Simulation summary

According to HSE06, GaAl3B4CN7 (P1) (close pair) (remark: doubtful: the cells may differ in a second way, such as a distortion that only some of them made, so their differences needn't come from the stated change) has a calculated widest gap in the density of states around EF of 3.814 eV and a calculated ε(lowest unoccupied) − ε(highest occupied) of 3.814 eV. At the TM level, copper incorporated on the platinum sublattice in TaMoRu3Pt3 (P-6m2) (1 of 9 replaced) shows a near-Fermi-level density of states (DOS, window half-width ≈ 0.4 eV) of 0.623 states/eV per atom.